amorphous Si3N4 surface with 4.3 NH2 nm⁻² and 4.3 NH nm⁻², reaction N-H* + Ru(EtCp)(NC4H4) → N-Ru(NC4H4)* + EtCpH (Ru(EtCp)(NC4H4) = (ethylcyclopentadienyl)(pyrrolyl)ruthenium), 1.16 nm² cell by r2SCAN+rVV10 (remark: not checked against measurements; its edge-sharing tetrahedra may be unusually reactive; one patch of a glass that a learned potential made; the slab has a lower form) → reaction energy from the separated reactants to the adsorbed products 0.87 eV
CH3C on CoAl(110) with mixed Al/Co termination, 0.91 nm² cell by optB88-vdW//rev-vdW-DF2 (remark: not checked against measurements) → average formation energy per adsorbate at a coverage of 1.1 nm⁻², relative to gas-phase CH4 and H2 1.23 eV, average formation energy per adsorbate at a coverage of 2.2 nm⁻², relative to gas-phase CH4 and H2 1.23 eV, average formation energy per adsorbate at a coverage of 3.3 nm⁻², relative to gas-phase CH4 and H2 1.23 eV, average formation energy per adsorbate at a coverage of 4.4 nm⁻², relative to gas-phase CH4 and H2 1.23 eV
pristine NiSi(010) in the Pnma setting with b as the smallest lattice parameter, surface Si atom (bonded to 4 Ni and Si, and to N of the adsorbate; level with the adsorbate-free surface's top heavy atom) beside intact adsorbed trisilylamine, coverage 0.89 per nm² by PBEsol ΔSCF on r2SCAN+rVV10 geometries (remark: its lab check passed, but had no case like this; the thin slab distorts; the surface is metastable, as it has a lower form; partly dissociated, with a bond stretched by over 18%; at best metastable, as a reacted form is lower) → Si 2p3/2 core-level binding energy relative to E_F (calibrated against one experimental peak) 100.31 eV, E_B(Si 2p3/2) − E_B(substrate Si 2p3/2) 0.55 eV
gas-phase reaction e + SnF4(PH3) → PH3⁺ + SnF4 + 2e by r2SCAN-D4//ωB97X-D3(BJ) (remark: not checked against measurements) → E_th (thermochemical, 0 K) 10.31 eV
tetragonal P42/nmc ZrO2 with Ce substituting 12.5% of the cations, clamped to the polar phase's (001) plane at +2% biaxial strain, in its own lowest orientation, one quasi-random Zr28Ce4O64 cell by r2SCAN+rVV10 (remark: not checked against measurements; the tetragonal cell is distorted, and is tetragonal only on average) → shortest pseudocubic lattice parameter 5.170 Å, median of the three pseudocubic lattice parameters 5.215 Å, max(a_pc, b_pc, c_pc) 5.413 Å
reactant-complex minimum on the gas-phase potential energy surface for the protolysis ScCl3 + HN(CH3)2 → Sc(N(CH3)2)Cl2 + HCl, singlet by ωB97X-D3(BJ) → d(Sc–Cl) for the bond broken by the reaction 2.30 Å, bond order (Mayer) of the Sc–Cl bond broken on going from reactants to products 1.01, d(H–N) for the bond broken by the reaction 1.02 Å, bond order (Mayer) of the H–N bond broken on going from reactants to products 0.94, Sc-N bond distance (bond that forms during the reaction) 2.23 Å, Mayer bond order of the Sc–N bond formed in the reaction 0.45
interstitial H in amorphous InGaZnO4 of low density (5.53 g/cm³), 168-atom sample no. 4, Fermi level at the conduction band minimum, against ½H2 by HSE06 (relaxed in HSE06) (remark: a learned potential made the glass; not checked against measurements; includes a lasting rearrangement of the glass) → lowest formation energy over all sites for a hydroxyl next to two trapped electrons at charge -1 -0.66 eV
amorphous Al2O3 with 7.2 F per nm², N atom (bonded to N) of intact adsorbed N2O, coverage 0.90 per nm² by r2SCAN ΔSCF on r2SCAN+rVV10 geometries (remark: not checked against measurements; one small patch, and a learned potential made the glass; the surface is metastable, as it has a lower form; less sure, as electrons probably drifted into a level that the hole pulls down) → N 1s core-level shift with respect to N bound to another N in gaseous N2O 0.89 eV, final-state part of ΔBE(N 1s) vs. N bonded to N in N2O(g) -1.31 eV